First-principles data

orthorhombic platinum silicide (#62), (001)-oriented surface, 11.8 Å film | PBE | near-Fermi-level density of states (DOS, window half-width ≈ 0.2 eV) 0.278 states/eV per atom
Heusler TiAlRu2 (Fm-3m), (110) surface, 4.3 Å film | r2SCAN | near-Fermi-level density of states (DOS, window half-width ≈ 0.2 eV) 1.002 states/eV per atom
β-cobalt aluminide, (110)-oriented surface, 9.9 Å film | PBE | near-Fermi-level density of states (DOS, window half-width ≈ 0.2 eV) 0.557 states/eV per atom
Cu$_3$Zn (#47), (110)-oriented surface, 4.2 Å film | PBEsol (remark: doubtful) | near-Fermi-level density of states (DOS, window half-width ≈ 0.2 eV) 0.448 states/eV per atom